Simulation summary

According to DFT-r2SCAN, a Rb dopant on a Ba site in rhombohedral BaTiO3 in R3m, no. 160 (1 in 9) has a substitutional energy of 5.2 eV.

According to HSE12s, SrSbO3 in C2/m has a theoretical band gap of 1.9 eV.